compound, space group, theory, formation energy [eV/atom], experimental value
orthorhombic CaSiSr, "Pnma, no. 62", r²SCAN+rVV10, -0.56, -
tetragonal AuCl₃Rb₄, "P4/mmm, no. 123", r²SCAN+rVV10, -1.76, -
monoclinic Cl₄IRb, "C2/c, no. 15", r²SCAN+rVV10, -1.07, -
trigonal H₂NY₂, "P3̄m1, no. 164", PBEsol, -1.21, -
cubic BeCu, "P2₁3, no. 198", r2SCAN, -0.03, -
ZrO(SO4), I-4m2, r2SCAN, -2.36, -
alpha-GeS, -, HSE06, -0.24, formation enthalpy = -69 kJ/mol (298 K)
tetragonal ordered Fe₃Sn₀.₅Ge₀.₅, "P4/mmm, no. 123", r2SCAN, 0.02, -
Ti2Ir2ZnSn2, R3m, r2SCAN, -0.60, -
hexagonal Rh₂Te₃, "P6₃22, no. 182", r2SCAN, -0.34, -
hexagonal AsRb₃, "P6₃/mmc, no. 194", r²SCAN+rVV10, -0.42, -
trigonal F₆KLiSi, "P3̄1c, no. 163", r²SCAN+rVV10, -3.42, -